Simulation summary

Crystal  System  Method  Remark  lg of the uptake rate on TiN(100) relative to that on SiO2, at 150 °C  lg of the uptake rate on TiN(100) relative to that on SiO2, at 250 °C
adsorbate-free TiN(100) paired with non-crystalline SiO2 bearing 4.1 OH per square nanometre  initial uptake of trihydrido(trimethylamine)aluminium with no inhibitor, precursor at 10 Pa  transition-state theory on rev-vdW-DF2//r2SCAN+rVV10 (no better than guessing on published processes)  this method missed its lab check on sticking probabilities; first steps on ideal surfaces, not a film's selectivity; one patch of a glass that a learned potential made; the slab has a lower form; this approach missed its lab check on selectivity; uptake on TiN(100) may be too high  0.0  -0.1